## β-Ga2O3, interstitial oxygen complexed with a germanium dopant on a gallium site, charge +1, on the Ga site with 6 O at 1.94 to 2.08 Å and the O site with 3 Ga at 1.84 to 1.94 Å, atom: O with 1 O at 1.43 Å and 2 Ga at 1.87 to 1.93 Å, bonded to the defect's own O
PBEsol ΔSCF on r²SCAN geometries results
remark: such values missed their lab check
core-level O 1s binding-energy shift (relative to the same site in the perfect crystal): 2.44 eV
core-level O 1s binding-energy shift (relative to the mean over O's sites in the perfect crystal): 2.23 eV

## 4H-SiC (space group P63mc), hydrogen at an interstitial site complexed with a vacancy on the carbon sublattice, 4H polytype, charge 0, spin 1/2, on the quasi-cubic site of C, about Cs symmetry, nucleus: Si with 1 H at 1.75 Å and 3 C at 1.87 to 1.90 Å, with the most spin
r²SCAN on HSE06 geometries results
net spin on the atom (in its Voronoi cell): 0.273 electrons

## clean Mo(110) surface, C atom (in C4H4S; bonded to H, C and S, and to Mo of the surface) of reacted thiophene (rearranged), surface coverage 0.89 nm⁻²
PBEsol ΔSCF on r²SCAN+rVV10 geometries results
remark: its lab check passed, but had no case like this; other products may be lower
core-level C 1s binding energy (from the Fermi level, calibrated to one measured line): 284.14 eV

## HBr/t-WSi2(112) (Si-terminated)
rev-vdW-DF2 results
remark: this method missed its lab check
adsorption energy (negative if bound): -0.30 eV

## gas-phase formation of Pt(SiHCl2)Cl(CO)2 and HCl from PtCl2(CO)2 and SiH2Cl2 by silylation
ωB97M-V//ωB97X-D3(BJ) results
remark: not checked against measurements; a lower saddle may exist
transition-state enthalpy at 298 K (relative to the separated reactants, singlet path, step 2 of 2): 96.1 kJ/mol

## second transition state in the aqueous cleavage of the In-N bond of [In(OH)3-NH2]⁻ (a cluster model of InN in an alkali) by HF, 3 further explicit waters, etchant at 1 mol/L, a path on which the metal first binds the new group; at this point: In-N breaks
B3LYP-D4/C-PCM results
In-N distance (bond to the leaving group): 3.190 Å
magnitude of the imaginary frequency: 107 cm-1

## beta-Si3N4 (space group P63/m), Os on Si's site, net spin 1 μB at charge -5 and 0 μB at charge -6
DD-r²SCAN results
remark: an unsure charge correction
transition level above valence band (-5/-6): 6.04 eV
transition level below conduction band (-5/-6): 0.91 eV

## reactant complex of the gas-phase reaction Si(CH3)3(N(CH3)2) + cyclo[OSiH2OSiH2] → Si(CH3)3(OSiH2OSiH2N(CH3)2), singlet; second reactant: a molecular model of a siloxane ring of two Si; surface modeled: silica
ωB97X-D3(BJ) results
Si-N distance (bond that the reaction breaks): 1.82 Å
Si-N Mayer bond order (bond that the reaction breaks): 0.82
Si-O distance (bond that the reaction breaks): 1.71 Å
Si-O Mayer bond order (bond that the reaction breaks): 0.94
Si-O distance (bond that the reaction forms): 3.04 Å
Si-O Mayer bond order (bond that the reaction forms): 0.03

## HN(CH3)2(ads) → N(CH3)2(ads) + H(ads) on Ni-terminated δ-Ni2Si(100) (axes b < a < c)
optB88-vdW//rev-vdW-DF2 results
remark: the same calculation in rev-vdW-DF2 missed its lab check
activation barrier from the adsorbed reactant: 1.49 eV
energy of the transition state relative to the gas-phase reactant: -0.07 eV

## F-transfer step from adsorbed W(C2H5)F4 to the W(110) surface, W(C2H5)F4* → W(C2H5)F3* + F*
optB88-vdW//rev-vdW-DF2 results
remark: the same calculation in rev-vdW-DF2 missed its lab check; no saddle, as the path falls straight to the products
energy of the proposed path's top above the adsorbed reactant: 0.05 eV

## regular Si-O bond near the interface of HfO2/SiO2 on Si0.75Ge0.25(001) strained to Si, 0.5 Å into the amorphous SiO2 from interface 1, the upper (001) face of Si0.75Ge0.25 against SiO2, total charge 0, reaction: Si-O + H2 → Si-H + H-O
HSE06 results
remark: one path at one site in one model; may include a change elsewhere in the stack; the reactants have a lower arrangement; not checked against measurements
energy of the initial state relative to the neutral site alone and H2 in the gas: 0.15 eV

## zinc- and silicon-codoped wurtzite GaN, with 8.33% and 8.33% of cation sites occupied, respectively, film orientation (0001), 0% biaxial strain, Ga40Zn4Si4N48 simulation cell, one quasi-random structure
LDA results
remark: not checked against measurements
electromechanical coupling kt²: 1.5 %

## low-density amorphous InGaZnO4 (5.53 g/cm³), O atom (bonded to 1 In, 1 Ga and 2 Zn; 3.79 Å from the defect) at interstitial H (charge -1; as a hydroxyl; nearest metals Ga at 2.3 Å, Zn at 2.4 Å, Zn at 2.7 Å, Ga at 2.8 Å and In at 2.9 Å)
HSE06 on r²SCAN geometries results
remark: such values missed their lab check; a learned potential made the glass; metals trap two of the electrons, and in HSE06 such forms are almost never as stable as charge +1
quadrupole coupling C_Q of ¹⁷O: 2.73 MHz

## amorphous oxide with a metal composition of In:Ga:Zn = 1:3:6, Zn atom (bonded to 4 O at 1.95 to 2.01 Å), undefected host, quenched structure no. 1
LAK on r²SCAN geometries results
remark: such values missed their lab check; a learned potential made the glass
quadrupole coupling C_Q of ⁶⁷Zn: 15.2 MHz

## interstitial H in a stack of amorphous HfO2 sandwiched between Ti3AlC(001) electrodes, embedded 4.0 Å in the electrode at interface 1, 7.2×10¹³ cm⁻²
r2SCAN results
remark: one site in one model; the oxide holds a little charge at the Fermi level; only its sign was checked against measurements
shift of the electron barrier (positive if the effective work function rises): 0.02 eV

## Hf (space group P63/mmc), glide on (0001) with slip vector 1/3[1-100], ε⊥ = +3% (tension positive), energies as enthalpies at the resulting constant normal stress
r2SCAN results
slip vector length: 1.847 Å